Calculated properties

Calculations on the band of the Si-O stretch of OH bonded to Si (mixed with the bend of OH bonded to Si; motion of the slab's own bonds; the lower in wavenumber of 2 such; 2 modes per cell) at the reacting site after the step O-H* + HfCp2Me2 → O-Hf(C5H5)2Me* + CH4 on α-cristobalite SiO2(101) surface with 4.9 single silanol groups per nm² (lateral cell size 1.6 nm²) with DFT-PBEsol (remark: not checked against measurements; the product may have lower forms; rough, from few k-points) yield an in-plane infrared intensity Ix + Iy per cell of 250 km/mol.